At the r²SCAN+rVV10 level, Si-doped wurtzite AlN with Si on 6.25% of cation sites and charge-compensating vacancies on 2.08% of cation sites ((0001) epitaxial film, biaxial strain of +3%, alloy modelled by one Al<sub>44</sub>Si<sub>3</sub>N<sub>48</sub> SQS, spatially uniform P reversal passing through hexagonal BN-like layers) shows a mean travel of the anions relative to the cations of 1.077 Å and an effective charge of an anion over its travel of -3.05 e.
According to r²SCAN+rVV10, polar orthorhombic (Pca21) ZrO<sub>2</sub> with Sc on 3.12% of the cation sites and Cl on 1.56% of the anion sites (σ = 0, Zr<sub>31</sub>ScO<sub>63</sub>Cl SQS (one configuration), homogeneous P reversal through Pbcm, O anions traversing the metal planes) has a mean travel of the anions relative to the cations of 0.681 Å and an effective charge of an anion over its travel of -2.00 e.
At the r²SCAN+rVV10 level, Pca2₁ HfO<sub>2</sub> with Y on 6.25% and Nb on 6.25% of the cation sites (ε = +2% (biaxial), (001) film, Hf<sub>28</sub>Y<sub>2</sub>Nb<sub>2</sub>O<sub>64</sub> SQS supercell, uniform P reversal, spacer and polar layers trading places) shows a mean travel of the anions relative to the cations of 0.521 Å and an effective charge of an anion over its travel of -1.87 e.
According to r²SCAN+rVV10, polar orthorhombic (Pca21) ZrO<sub>2</sub> (coherent (nucleation-free) switching via the tetragonal phase, (101) film, -1% biaxial strain) has a mean travel of the anions relative to the cations of 0.594 Å and an effective charge of an anion over its travel of -1.98 e.
At the r²SCAN+rVV10 level, vacancy-compensated Sc-doped Pca2₁ ZrO<sub>2</sub>, Sc on 12.5% of cation sites and vacancies on 3.12% of O sites ((001) film, +2% biaxial strain, Zr<sub>28</sub>Sc<sub>4</sub>O<sub>62</sub> SQS cell, homogeneous polarization switching via Pbcm with O crossing the cation planes) (remark: the polar phase is strongly distorted) shows a mean travel of the anions relative to the cations of 0.822 Å and an effective charge of an anion over its travel of -2.05 e.
According to r²SCAN+rVV10, polar orthorhombic (Pca21) HfO<sub>2</sub> with La on 3.12% of the cation sites and H on 1.56% of the anion sites (zero stress, one Hf<sub>31</sub>LaO<sub>63</sub>H SQS supercell, coherent switching path through the t-phase) has a mean travel of the anions relative to the cations of 0.562 Å and an effective charge of an anion over its travel of -1.91 e.
According to r²SCAN+rVV10, polar orthorhombic (Pca2_1) ZrO<sub>2</sub>, Sr on 3.12% of cation sites, compensating O vacancies on 1.56% of O sites, uncompensated O vacancies on 3.12% of O sites (σ = 0, one Zr<sub>31</sub>SrO<sub>61</sub> SQS supercell, coherent polarization reversal with polar/spacer layer exchange) has a mean travel of the anions relative to the cations of 0.508 Å and an effective charge of an anion over its travel of -2.03 e.
According to r²SCAN+rVV10, zinc- and titanium-codoped wurtzite GaN, with 16.7% and 16.7% of cation sites occupied, respectively ((0001) epitaxial film, biaxial strain of 0%, alloy modelled by one Ga<sub>32</sub>Zn<sub>8</sub>Ti<sub>8</sub>N<sub>48</sub> SQS, spatially uniform P reversal passing through hexagonal BN-like layers) has a mean travel of the anions relative to the cations of 1.258 Å and an effective charge of an anion over its travel of -2.98 e.
According to r²SCAN+rVV10, vacancy-compensated Nd-doped Pca2₁ ZrO<sub>2</sub>, Nd on 6.25% of cation sites and vacancies on 1.56% of O sites ((111) film, +2% biaxial strain, Zr<sub>30</sub>Nd<sub>2</sub>O<sub>63</sub> SQS cell, homogeneous polarization switching via Pbcm with O crossing the cation planes) has a mean travel of the anions relative to the cations of 0.776 Å and an effective charge of an anion over its travel of -2.02 e.
At the r²SCAN+rVV10 level, Pca2₁ ZrO<sub>2</sub> with Al on 6.25% and Ta on 6.25% of the cation sites ((001) film, 0% biaxial strain, Zr<sub>28</sub>Al<sub>2</sub>Ta<sub>2</sub>O<sub>64</sub> SQS cell, homogeneous polarization switching via Pbcm with O crossing the cation planes) shows a mean travel of the anions relative to the cations of 0.776 Å and an effective charge of an anion over its travel of -2.02 e.